Si0.5Ge0.5(100)-(2×1), with one H on each dimer atom, etch step (*Si)GeF3 + HF(g) → *SiH + GeF4(g) (HF breaking the last Ge-Si back bond; once the site has reacted with 2 HF), at the Ge that starts bonded to F at 1.73, F at 1.75, F at 1.75 and Si at 2.39 Å, whose 2.39 Å bond breaks, 1.22 nm² cell
functional: HSE06-D3(BJ)//r²SCAN+rVV10
remark: not checked against measurements; may include the relief of strain in an etched pit; one random arrangement of the alloy
E(separated products) − E(separated reactants): 0.32 eV
energy of the adsorbed products relative to the separated reactants: -0.03 eV
desorption energy of the gas-phase product: 0.35 eV

tetragonal polymorph of Hf0.5Zr0.5O2 (P42/nmc) with 3.12% of its cation sites taken by Ca and 3.12% by W, stress-free, one quasi-random Hf15Zr15CaWO64 cell
functional: LDA
remark: the same calculation in r2SCAN+rVV10 missed its lab check
energy relative to the polar orthorhombic Pca2_1 phase: 24.8 meV per formula unit

β-Si3N4(0001) with 6.0 OH and 6.0 NH per nm², In atom (bonded to 3 C, and to O of the surface) of intact adsorbed InMe3, coverage 0.67 per nm²
functional: r²SCAN+rVV10
remark: the surface is metastable, as it has a lower form
min. In-C bond distance: 2.17 Å
longest In-C bond distance: 2.19 Å
d(In–O_surf): 2.40 Å
height h above the top non-H atom of the adsorbate-free slab: 2.3 Å

the gas-phase silylation Ti(CH3)Cl3 + SiHCl3 → Ti(SiCl3)(CH3)Cl2 + HCl
functional: PW6B95-D3(BJ)//ωB97X-D3(BJ)
remark: not checked against measurements
298 K reaction enthalpy: 172.2 kJ/mol